{"formula": "amorphous In-Ga-Zn oxide (In:Ga:Zn = 10:1:1)", "case": "O atom (bonded to 4 In at 2.10 to 2.25 Å), defect-free, quenched sample 2", "xc": "r²SCAN", "remark": "such values missed their lab check; a learned potential made the glass", "¹⁷O quadrupolar coupling constant C_Q [MHz]": 1.96, "quadrupolar asymmetry": 0.36}
{"formula": "amorphous oxide with a metal composition of In:Ga:Zn = 3:1:2", "case": "O atom (bonded to 3 In and 1 Zn; 3.11 Å from the defect) at an O vacancy holding one H (charge +1; as H on metal; the missing O was bonded to 2 In and 1 Ga; nearest metals In at 2.0 Å, In at 2.4 Å, Ga at 2.4 Å, Ga at 3.2 Å and Zn at 3.5 Å)", "xc": "r²SCAN", "remark": "such values missed their lab check; a learned potential made the glass", "¹⁷O quadrupolar coupling constant C_Q [MHz]": 4.18, "quadrupolar asymmetry": 0.29}
{"formula": "underdense amorphous InGaZnO4 of density 4.75 g/cm³", "case": "O atom (bonded to 1 In and 2 Ga at 1.83 to 2.10 Å) (the higher in coupling of 2 such), defect-free, quenched sample 6", "xc": "HSE06 on r2SCAN geometries", "remark": "such values missed their lab check; a learned potential made the glass", "¹⁷O quadrupolar coupling constant C_Q [MHz]": 5.59}
{"formula": "Ga2O3 with an amorphous structure", "case": "O atom (bonded to 3 Ga; 2.30 Å from the defect) at interstitial H (charge -1; as a hydroxyl; nearest metals Ga at 2.4 Å, Ga at 2.4 Å, Ga at 2.8 Å, Ga at 3.2 Å and Ga at 3.4 Å)", "xc": "r²SCAN", "remark": "such values missed their lab check; a learned potential made the glass; metals trap two of the electrons, and in HSE06 such forms are almost never as stable as charge +1; includes a lasting rearrangement of the glass", "¹⁷O quadrupolar coupling constant C_Q [MHz]": 5.38, "quadrupolar asymmetry": 0.42}
{"formula": "amorphous oxide with a metal composition of In:Ga:Zn = 2:1:1", "case": "O atom (bonded to 3 In and 1 Zn; 2.99 Å from the defect) at interstitial H (charge -1; as H on metal; nearest metals Ga at 1.8 Å, In at 2.1 Å, Zn at 2.6 Å, Zn at 2.7 Å and In at 3.0 Å)", "xc": "r²SCAN", "remark": "such values missed their lab check; a learned potential made the glass; usually not the lowest form at this charge", "¹⁷O quadrupolar coupling constant C_Q [MHz]": -1.89, "quadrupolar asymmetry": 0.43}
{"formula": "amorphous oxide with a metal composition of In:Ga:Zn = 5:1:3", "case": "O atom (bonded to 2 In and 1 Ga; 3.67 Å from the defect) at interstitial H (charge +1; as a hydroxyl; nearest metals Zn at 2.4 Å, In at 2.5 Å, In at 2.8 Å, In at 3.0 Å and In at 3.1 Å)", "xc": "HSE06 on r2SCAN geometries", "remark": "such values missed their lab check; a learned potential made the glass", "¹⁷O quadrupolar coupling constant C_Q [MHz]": 5.69}
{"formula": "amorphous In-Ga-O with In:Ga = 3:1", "case": "O atom (bonded to 4 In at 2.14 to 2.35 Å), defect-free, quenched sample 4", "xc": "r²SCAN", "remark": "such values missed their lab check; a learned potential made the glass", "¹⁷O quadrupolar coupling constant C_Q [MHz]": 2.92, "quadrupolar asymmetry": 0.85}
{"formula": "amorphous oxide with a metal composition of In:Ga:Zn = 1:2:1", "case": "O atom (bonded to 1 Ga and 2 Zn; 3.37 Å from the defect) at an O vacancy (charge 0; the missing O was bonded to 1 In and 2 Ga; nearest metals Ga at 1.4 Å, In at 1.7 Å, Ga at 2.9 Å, Zn at 3.3 Å and Ga at 3.4 Å)", "xc": "LAK on r2SCAN geometries", "remark": "such values missed their lab check; a learned potential made the glass", "¹⁷O quadrupolar coupling constant C_Q [MHz]": 4.29}
{"formula": "amorphous In-Ga-Zn oxide (In:Ga:Zn = 2:2:1)", "case": "O atom (bonded to 3 In and 1 Zn at 1.94 to 2.29 Å), defect-free, quenched sample 1", "xc": "HSE06 on r2SCAN geometries", "remark": "such values missed their lab check; a learned potential made the glass", "¹⁷O quadrupolar coupling constant C_Q [MHz]": -2.71}
{"formula": "amorphous oxide with a metal composition of In:Ga:Zn = 2:1:3", "case": "O atom (bonded to 1 In and 3 Zn; 3.35 Å from the defect) at interstitial H (charge +1; as a hydroxyl; nearest metals In at 2.3 Å, Zn at 2.5 Å, In at 2.6 Å, Zn at 3.0 Å and In at 3.1 Å)", "xc": "LAK on r2SCAN geometries", "remark": "such values missed their lab check; a learned potential made the glass", "¹⁷O quadrupolar coupling constant C_Q [MHz]": -2.14}
{"formula": "amorphous oxide with a metal composition of In:Ga:Zn = 1:3:2", "case": "O atom (bonded to 2 Ga and 1 Zn at 1.84 to 2.00 Å), defect-free, quenched sample 4", "xc": "HSE06 on r2SCAN geometries", "remark": "such values missed their lab check; a learned potential made the glass", "¹⁷O quadrupolar coupling constant C_Q [MHz]": 6.05}
{"formula": "amorphous In-Ga-O with In:Ga = 1:1", "case": "O atom (bonded to 2 In and 1 Ga; 3.62 Å from the defect) at interstitial H (charge -1; as a hydroxyl; nearest metals In at 2.4 Å, Ga at 2.5 Å, In at 2.5 Å, In at 2.7 Å and Ga at 3.0 Å)", "xc": "LAK on r2SCAN geometries", "remark": "such values missed their lab check; a learned potential made the glass; metals trap two of the electrons, and in HSE06 such forms are almost never as stable as charge +1; includes a lasting rearrangement of the glass", "¹⁷O quadrupolar coupling constant C_Q [MHz]": 4.36}
{"formula": "amorphous oxide with a metal composition of In:Ga:Zn = 3:1:1", "case": "O atom (bonded to 2 In and 1 Zn; 3.16 Å from the defect) at interstitial H (charge +1; as a hydroxyl; nearest metals In at 2.4 Å, In at 2.5 Å, In at 2.6 Å, Ga at 3.1 Å and In at 3.1 Å)", "xc": "HSE06 on r2SCAN geometries", "remark": "such values missed their lab check; a learned potential made the glass", "¹⁷O quadrupolar coupling constant C_Q [MHz]": 4.44}
{"formula": "amorphous In-Zn-O with In:Zn = 1:3", "case": "O atom (bonded to 1 In and 3 Zn; 2.51 Å from the defect) at an O vacancy holding one H (charge -1; as H on metal; the missing O was bonded to 1 In and 3 Zn; nearest metals In at 1.4 Å, Zn at 1.8 Å, Zn at 2.1 Å, Zn at 2.7 Å and Zn at 3.3 Å)", "xc": "HSE06 on r2SCAN geometries", "remark": "such values missed their lab check; a learned potential made the glass; it may ionize in a larger cell; metals trap two of the electrons, and in HSE06 such forms are almost never as stable as charge +1", "¹⁷O quadrupolar coupling constant C_Q [MHz]": -1.25}
{"formula": "amorphous In-Ga-O with In:Ga = 1:2", "case": "O atom (bonded to 3 Ga; 3.76 Å from the defect) at interstitial H (charge -1; as a hydroxyl; nearest metals Ga at 2.4 Å, In at 2.5 Å, In at 2.8 Å, Ga at 2.9 Å and Ga at 3.0 Å)", "xc": "HSE06 on r2SCAN geometries", "remark": "such values missed their lab check; a learned potential made the glass; it may ionize in a larger cell; metals trap two of the electrons, and in HSE06 such forms are almost never as stable as charge +1", "¹⁷O quadrupolar coupling constant C_Q [MHz]": 4.58}
{"formula": "amorphous oxide with a metal composition of In:Ga:Zn = 2:1:2", "case": "O atom (bonded to 1 In, 1 Ga and 1 Zn; 3.21 Å from the defect) at an O vacancy holding one H (charge +1; as H on metal; the missing O was bonded to 1 In, 1 Ga and 1 Zn; nearest metals Ga at 1.8 Å, Zn at 1.9 Å, In at 2.2 Å, In at 3.5 Å and Ga at 3.5 Å)", "xc": "r²SCAN", "remark": "such values missed their lab check; a learned potential made the glass", "¹⁷O quadrupolar coupling constant C_Q [MHz]": 4.12, "quadrupolar asymmetry": 0.85}